First-principles data

When the (010) surface of Sr16PdSn7O32 (space group P2/m) is calculated with DFT (r2SCAN), the surface energy per unit area is 1.05 J m⁻². We ran DFT (r2SCAN) on the (11-21) surface of La2IrTa3O12 (space group P-31m) and found that its surface energy per unit area is 1.17 J m⁻². When the (01-12) surface of Cd2Cr3IrS8 (space group R-3m) is calculated with DFT (r2SCAN), the surface energy per unit area is 0.86 J m⁻². We ran DFT (r2SCAN) on the (100) surface of CaRhH3 (space group Pm-3m) (another termination) and found that its surface energy per unit area is 1.44 J m⁻². We ran DFT (r2SCAN) on the (10-11) surface of Zr6Pd16Si7 (space group R3m) and found that its surface energy per unit area is 1.55 J m⁻². When the (106) surface of TiSi2 (titanium disilicide) (space group I41/amd) is calculated with DFT (r2SCAN), the surface energy per unit area is 1.74 J m⁻². When the (001) surface of Yb4ZrN4 (space group P2/m) is calculated with DFT (r2SCAN), the surface energy per unit area is 1.62 J m⁻². When the (221) surface of cubic perovskite SrTaO3 is calculated with DFT (r2SCAN), the surface energy per unit area is 1.26 J m⁻². When the (02-1) surface of LiGdHg10Se4S8 (space group P1) is calculated with r²SCAN+rVV10 (remark: perhaps lowered by a distortion), the surface energy per unit area is 0.42 J m⁻². When the (10-10) surface of Nb4SiC3 (space group P63/mmc) is calculated with DFT (r2SCAN), the surface energy per unit area is 1.99 J m⁻². We ran DFT (r2SCAN) on the (104) surface of MgNi2Si2 (space group I4/mmm) (spin polarization neglected) and found that its surface energy per unit area is 1.35 J m⁻². When the (100) surface of Mg3ZnInGa7Te16 (space group P-4) is calculated with DFT (r2SCAN) (remark: may be polar), the surface energy per unit area is 0.43 J m⁻². When the (10-1) surface of Sc4V6C9 (space group P2/m) is calculated with DFT (r2SCAN), the surface energy per unit area is 1.92 J m⁻². We ran DFT (r2SCAN) on the (110) surface of HfPdGe (space group F-43m) and found that its surface energy per unit area is 2.09 J m⁻². We ran DFT (r2SCAN) on the (001) surface of MgGaCrO4 (space group Imma) and found that its surface energy per unit area is 1.39 J m⁻². We ran r²SCAN+rVV10 on the (100) surface of LiAlSiTe2Se2 (space group C2) and found that its surface energy per unit area is 0.53 J m⁻². We ran DFT (r2SCAN) on the (111) surface of PdHf15O32 (space group C2) (remark: may be polar) and found that its surface energy per unit area is 1.51 J m⁻². We ran r²SCAN+rVV10 on the (101) surface of Cs2HfO3 (space group Pnma) and found that its surface energy per unit area is 0.26 J m⁻². When the (0001) surface of KV3S6 (space group P-62m) (another termination) is calculated with DFT (r2SCAN) (remark: may be polar), the surface energy per unit area is 0.47 J m⁻². We ran DFT (r2SCAN) on the (010) surface of TlIn7Ga16N24 (space group Pm) and found that its surface energy per unit area is 1.68 J m⁻². When the (01-13) surface of Sr4Cd2As2Se3 (space group P-3m1) is calculated with r²SCAN+rVV10 (remark: perhaps lowered by a distortion), the surface energy per unit area is 0.88 J m⁻². When the (101) surface of Ru4Zn2SnGe (space group P4/mmm) is calculated with r²SCAN+rVV10, the surface energy per unit area is 2.20 J m⁻². We ran DFT (r2SCAN) on the (0001) surface of BaCaSc6Au8Ge8 (space group P3) and found that its surface energy per unit area is 0.77 J m⁻². We ran DFT (r2SCAN) on the (103) surface of RuGaAl (space group I4mm) and found that its surface energy per unit area is 1.90 J m⁻². We ran DFT (r2SCAN) on the (411) surface of Th3HfO8 (space group P21/c) (remark: perhaps lowered by a distortion) and found that its surface energy per unit area is 1.01 J m⁻². We ran DFT (r2SCAN) on the (101) surface of TiCr2 (space group I4/mmm) and found that its surface energy per unit area is 2.14 J m⁻². When the (001) surface of Ag13Zn2 (space group P-1) is calculated with DFT (r2SCAN), the surface energy per unit area is 0.96 J m⁻². We ran DFT (r2SCAN) on the (0001) surface of ScInB (space group P-3m1) and found that its surface energy per unit area is 0.51 J m⁻². We ran DFT (r2SCAN) on the (331) surface of MgPtTe (space group F-43m) and found that its surface energy per unit area is 0.71 J m⁻². When the (331) surface of L21 Fe2ZrSi (spin polarization neglected) is calculated with DFT (r2SCAN), the surface energy per unit area is 2.66 J m⁻². When the (001) surface of Tl2Co5O10 (space group P-1) is calculated with DFT (r2SCAN), the surface energy per unit area is 0.19 J m⁻². When the (001) surface of ScPt5Ge (space group I4/mmm) is calculated with DFT (r2SCAN), the surface energy per unit area is 1.34 J m⁻².